Within HISS, the (100) surface plane of Ag2CaSiSe4 (I222, no. 23) (7.0 Å film) (remark: doubtful: it includes the strain energy of another functional's geometry) is found to have a specific surface energy of 0.2 J/m^2.

Within MS0, Sn2Ge3C (Imm2) (remark: doubtful: it includes the strain energy of another functional's geometry) is found to have an enthalpy of formation of 0.5 eV per atom.

The (001) surface plane of SnIn2Br2I2 (C2/m, no. 12) (15.0 Å film) was studied in DFT-PBEsol, where its electron affinity (EA) equals 3.4 eV.

Fe substituting for Hf in AlB2-type HfB2 (P6/mmm) (1 in 8) was studied in TM (remark: doubtful: the run may have ended in a false, metastable or unconverged electronic or spin state), where its density of electronic states g(E) within roughly 0.4 eV on either side of the Fermi level equals 0.269 states/eV per atom, its spin polarization P close to the Fermi level equals 0.62 %, its total spin moment per cell equals 0.248 μ_B and its largest single-site spin moment (m_max) equals 0.209 μ_B.

Within HISS, KNaTl2O2 (Cm) is found to have a m_e* of 0.42 m_e.

Within DFT-HSE06, the (101) surface of Ba3In2O4S2 (I4/mmm) (4.2 Å film) is found to have a specific surface energy of 0.7 J/m^2.

Within DFT-HSE06, Ti2Zr2HfN5 (Immm, no. 71) is found to have a density of electronic states g(E) within roughly 0.2 eV on either side of the Fermi level of 0.323 states/eV per atom.

Pd3MnMg2 (P-3m1, no. 164) was studied in DFT-PBEsol (remark: not the ground state), where its enthalpy of formation equals -0.5 eV per atom.

Within SevenNet-0+D3(BJ) (machine-learned potential), LT-Mo2HfO8 is found to have a bulk modulus K of 54 GPa.

A neutral Hf vacancy in HfNbO4 (P-421m) (24-atom cell, from the pure elements) was studied in MS-B86bl (remark: doubtful: it includes the strain energy of another functional's geometry), where its E_form equals 2.4 eV.

Sb substituting for Mo (site 2 of 3) in TaMo3Se6Te2 (P3m1) (1 in 9) was studied in rVV10 (remark: doubtful), where its total spin moment per cell equals 0.788 μ_B.

Within r²SCAN+rVV10, Si at the P position (Si(P)) in Al5GaPAs5 (Pmm2, no. 25) (1 in 4) is found to have a calculated largest gap near E_F of 1.401 eV and a calculated energy of the lowest unoccupied state relative to the highest occupied state of 0.000 eV.

Within DFT-r2SCAN, Ta3V5Mo4Os4 (P-43m) is found to have an enthalpy of formation of -0.4 eV per atom.

The (001) surface plane of Cr2As (P4/nmm, no. 129) (6.2 Å film) was studied in DFT (LDA) (remark: doubtful: it includes the strain energy of another functional's geometry), where its specific surface energy equals 1.4 J/m^2.

Li at the Au position (Li(Au)) in Au2Nb (Cmcm, no. 63) (1 in 24) was studied in DFT-PBEsol, where its density of electronic states g(E) within roughly 0.4 eV on either side of the Fermi level equals 0.655 states/eV per atom.

The (11-20) surface of PtCu2Al2 (P3m1) (6.1 Å film) was studied in DFT-r2SCAN, where its calculated band gap equals 0.0 eV.